formula; system; method; remark; result
gas-phase abstraction Ru(dmbd)(CO)3 + CH3 → Ru(CH3C(CH2)C(CH2)CH2)(CO)3 + CH4; dmbd: 2,3-dimethylbutadiene; r2SCAN-D4//ωB97X-D3(BJ); the same calculation in ωB97M-V missed its lab check on activation energies; enthalpic barrier at 298 K from infinitely separated reactants along the doublet reaction path 26.7 kJ mol⁻¹
gaseous ZnEt(thf); name: ethyl(tetrahydrofuran)zinc; ωB97M-V//ωB97X-D3(BJ); not checked against measurements; adiabatic ionisation energy 4.84 eV
rupture of the Si–N linkage of SiF3-NHSiH3, a molecular model of silicon nitride, by HF together with HCl in aqueous medium; 3 extra explicit H2O, [preassociated etchant] = 1 M, associative mechanism; r2SCAN-D4/SMD//B3LYP-D4; this method missed its lab check; "ΔG(TS4) vs. separated reactants (Si-N breaks, H transfer, 25 °C) 12.1 kJ mol⁻¹; Gibbs free energy of the product complex relative to the separated reactants at 25 °C -60.7 kJ mol⁻¹"
neutral aqueous hydrolysis of InF2(H2O)–OIn(OH)2(H2O) (a cluster mimicking In2O3) at the In–O bond; hydrolysis pathway, in pure water, 3 extra water molecules treated explicitly; r2SCAN-D4/SMD//B3LYP-D4; "this method missed its lab check; the change with temperature is unreliable; the metal has fewer neighbors than in many solids, so may react far more easily than its film; the metal may hold too few waters; ωB97M-V's barriers on metals are below measured ones; forms with a further bridge, which can be much lower, were left out"; "decadic logarithm of the Eyring–Polanyi rate per bond in s⁻¹ at 80 °C in neat water 5.8; decadic logarithm of the Eyring–Polanyi rate per bond in s⁻¹ at 160 °C in neat water 7.0"